In2O5P (P-1), carbon dopant on an oxygen site (C_O), site 2i at 0.21 0.18 0.71 | r2SCAN with HSE06 band edges | transition level above valence band (-1/-2) 2.34 eV | transition level below conduction band (-1/-2) 1.00 eV
AgGaSeTe (Cc), selenium vacancy (V_Se) | HSE | transition level above valence band (+2/0) 0.39 eV | transition level below conduction band (+2/0) 0.90 eV | transition level above valence band (0/-1) 0.81 eV | transition level below conduction band (0/-1) 0.48 eV | transition level above valence band (-1/-2) 1.14 eV | transition level below conduction band (-1/-2) 0.15 eV
CsNbB2O6 (Pmn21), O vacancy, site 2a at 0 0.94 0.39 | r2SCAN with HSE06 band edges (remark: further charges may be stable) | transition level above valence band (+2/+1) 3.49 eV | transition level below conduction band (+2/+1) 1.33 eV
ZrO2 (zirconium oxide) (P4_2/nmc), nickel dopant on a zirconium site (Ni_Zr) | DD-RSH-CAM | transition level above valence band (-1/-2) 2.00 eV | transition level below conduction band (-1/-2) 4.66 eV
Mg3ZnSe4 (magnesium zinc selenide) (P-43m), antisite zinc on the selenium sublattice (Zn_Se) | HSE | transition level above valence band (0/-1) 3.25 eV | transition level below conduction band (0/-1) 0.00 eV
HfO2 (Pca21), Sr on Hf's site | r²SCAN (remark: the host may rearrange around Sr_Hf(+2); the host may rearrange around Sr_Hf(+1)) | transition level above valence band (+2/+1) -0.04 eV
YMgAlSe4 (yttrium magnesium aluminum selenide) (Imma), aluminum vacancy (V_Al) | HSE | transition level above valence band (+3/+2) 0.10 eV | transition level below conduction band (+3/+2) 1.30 eV | transition level above valence band (+2/+1) 0.23 eV | transition level below conduction band (+2/+1) 1.17 eV | transition level above valence band (+1/-3) 0.97 eV | transition level below conduction band (+1/-3) 0.43 eV
Ag2SiTe4Zn (I-4), phosphorus dopant on a silicon site (P_Si) | HSE | transition level above valence band (+1/0) 0.71 eV | transition level below conduction band (+1/0) 0.85 eV | transition level above valence band (0/-1) 1.12 eV | transition level below conduction band (0/-1) 0.44 eV